Calculated properties

* Mg₅GaSn (space group P4/mmm): DFT (PBEsol) density of states within about 0.4 eV of the Fermi energy 0.318 states/eV per atom
* SrTiPt2Al (space group I-4m2), Ge substituting for Al, 1 in 5: DFT (LDA) density of states within about 0.4 eV of the Fermi energy 0.883 states/eV per atom
* MoMnFeAl (space group P4mm), Ti_Mn center, 1 in 8: vdW-DF-cx density of states within about 0.4 eV of the Fermi energy 0.750 states/eV per atom
* Ca₂IrPd₃Sn₄ (space group P-4m2), Sr_Ca center, 1 in 8: SOGGA density of states within about 0.4 eV of the Fermi energy 0.478 states/eV per atom